First-principles data

HSE06 gives CsCuMoO$_4$ (space group F$\bar{4}$3m) a theoretical direct band gap of 3.65 eV, a mass per unit volume of 3.63 g cm⁻³ and an energy above the lowest-energy combination of other phases of 25 meV/atom.
r2SCAN+rVV10 gives ordered GaI$_{0.5}$Br$_{0.5}$ (space group Amm2) a theoretical direct band gap of 0.77 eV.